{"compound": "gas-phase reaction MoO2Br2 + SiH(OSiH3)3 → MoO2(Si(OSiH3)3)Br + HBr", "system": "second reactant: a molecular model of a hydride; surface modeled: silica", "method": "ωB97X-D3(BJ)", "interatomic distance R(H-Br) of the newly created bond in the second product [Å]": 1.42, "H-Br Mayer BO (bond formed, product 2)": 0.99}
{"compound": "intermediate complex in the gas-phase protolytic reaction between TaBr5 and N2H4 forming Ta(NH2NH)Br4 and HBr", "system": "multiplicity = 1, with the newly formed Ta-N bond, the pre-existing H-N bond and no other reacting bond", "method": "ωB97X-D3(BJ)", "H–Br separation for the bond created by the reaction [Å]": 2.13, "H-Br Mayer bond order (bond formed by the reaction)": 0.28}
{"compound": "prereaction complex for MoO2Br2(g) + C6H5OH(g) → MoO2(OC6H5)Br(g) + HBr(g)", "system": "singlet; second reactant: a molecular model of a phenolic hydroxyl; surface modeled: an oxidised carbon mask, or a resist", "method": "ωB97X-D3(BJ)", "H–Br separation for the bond created by the reaction [Å]": 2.74, "H-Br Mayer bond order (bond formed by the reaction)": 0.00}